DFT results

tetragonal Rb$_{2}$S$_{4}$SnSr [I$\bar{4}$2m, #121] by LDA+SOC -> calculated E$_{g}$ 2.19 eV
NbHfO4 [I41md] by HSE (remark: doubtful: the run may have ended in a false, metastable or unconverged electronic or spin state) -> calculated E$_{g}$ 0.00 eV
tetragonal AgBa$_{2}$F$_{8}$La [I4/mmm, #139] by RS-DDH -> calculated E$_{g}$ 7.86 eV
triclinic Cd$_{4}$SSe$_{2}$Te$_{3}$Zn$_{2}$ [P1, #1] by HSE -> calculated E$_{g}$ 1.62 eV
tetragonal Mg$_{2}$SeTe [I$\bar{4}$2d, #122], -1.2% biaxial strain in the (001) plane by PBE0-1/3+SOC -> calculated E$_{g}$ 4.26 eV
cubic La$_{6}$LuO$_{2}$Sc [Fm$\bar{3}$m, #225], -1% biaxial strain in the (001) plane by HISS+SOC -> calculated E$_{g}$ 0.00 eV
cubic MgNi$_{3}$S$_{4}$ [P$\bar{4}$3m, #215] by GGA-PBEsol -> calculated E$_{g}$ 0.00 eV
monoclinic AgLa$_{2}$OP$_{2}$ [C2/m, #12] by optB88-vdW -> calculated E$_{g}$ 0.21 eV
tetragonal Ag$_{2}$Ba$_{2}$F$_{2}$SeTe [P4mm, #99], -1.5% biaxial strain in the (100) plane by DD-RSH-CAM -> calculated E$_{g}$ 2.83 eV
monoclinic FeMnPt$_{2}$ [C2/m, #12] by GGA-PBEsol -> calculated E$_{g}$ 0.00 eV
trigonal CN$_{4}$Ta$_{4}$Ti [P3m1, #156] by PBEsol+SOC -> calculated E$_{g}$ 0.00 eV
cubic MgSe [F$\bar{4}$3m, #216], on the lattice of MgPo by GGA-PBEsol -> calculated E$_{g}$ 1.33 eV; vs experiment: unstrained MgSe (zincblende, F-43m): band gap 4.0 eV